1. rhombohedral TiNi2Si3 in R3m, No. 160, at 4.5 GPa: HLE17 density of states N(E) averaged over approximately E_F ± 0.2 eV 0.349 states/eV per atom
2. pretulite (ScPO4), +1.6% axial strain in the [100] direction: PBEsol (remark: doubtful) m_e* 4.12 m_0
3. tetragonal Ti4TaAl5 in P4/mmm, No. 123: MACE-MPA-0 (machine-learned potential) elastic constant C44 113.3 GPa, ν_VRH 0.280, longitudinal acoustic velocity (polycrystalline average) 6.661 km/s, shear sound speed (polycrystalline) 3.683 km/s, Debye temperature Θ_D from the average sound velocity 482.2 K
4. tetragonal MoPd8 in I4/mmm, No. 139: PBEsol elastic constant C44 110.8 GPa, ν_VRH 0.338, longitudinal acoustic velocity (polycrystalline average) 5.185 km/s, shear sound speed (polycrystalline) 2.562 km/s, Debye temperature Θ_D from the average sound velocity 350.9 K
5. Sr6AgPt in P3: v2-sregTM density of states N(E) averaged over approximately E_F ± 0.4 eV 0.812 states/eV per atom
6. monoclinic Sr2BaNbO6 in C2/m, No. 12: r2SCAN calculated VBM–CBM gap 0.00 eV
7. cubic Sr2UZnO6 in Fm-3m, No. 225: PBEsol+U ν_VRH 0.335, longitudinal acoustic velocity (polycrystalline average) 5.293 km/s, shear sound speed (polycrystalline) 2.636 km/s, Debye temperature Θ_D from the average sound velocity 365.9 K
8. triclinic Sr4As2ClBr in P-1, No. 2, at 1.5 GPa: LDA calculated lowest direct band-gap energy E_dir 0.540 eV